First-principles data

Compound  Space group  System  Method  Result
Ba2NbMoO6  Fm-3m, no. 225  -  DFT-HSE06  D_calc 6.81 g/cm³
LiAgS  Cmc2_1, no. 36  -  DFT-r2SCAN  D_calc 3.52 g/cm³; crystal binding energy relative to isolated atoms 3.21 eV/atom
Ba2AcBiO6  Fm-3m  -  r2SCANh  net magnetization 0.00 Bohr magnetons per atom
SrGa2Te4  I422, no. 97  -  r2SCAN+rVV10  net magnetization 0.00 Bohr magnetons per atom
U2Hf  P6/mmm  no spin  DFT-r2SCAN  cell volume per atom 20.3 A^3/atom
Rb2ReI2Cl4  I4/m, no. 87  -  r2SCAN+rVV10  D_calc 4.37 g/cm³; decomposition energy (negative if stable) 23 meV/atom; crystal binding energy relative to isolated atoms 3.35 eV/atom
Li4IrO4  P2/m, no. 10  -  DFT-r2SCAN  ΔE_f -1.61 eV/atom
Li5Fe3O8  C2, no. 5  -  r2SCAN+U  ΔE_f -1.86 eV/atom
LiBePO4 (lithium beryllium phosphate)  I-4, no. 82  -  DFT-HSE06  ΔE_f -2.59 eV/atom
Zr2Ti4Ag3  I4/mmm, no. 139  -  DFT-r2SCAN  ΔE_f -0.05 eV/atom
Cs2FeCl4  Pnma, no. 62  -  r2SCAN+rVV10  D_calc 3.42 g/cm³; decomposition energy (negative if stable) 8 meV/atom; crystal binding energy relative to isolated atoms 3.56 eV/atom
Sr3MnFe2O8  P4/mmm, no. 123  -  DFT-r2SCAN  maximum on-site magnetic moment 3.52 μ_B; saturation magnetic polarisation J_s 0.00 T; absolute spin polarisation at the Fermi level 0.0 %; energy gain of the FM state over the most stable alternative spin configuration -130.3 meV per magnetic atom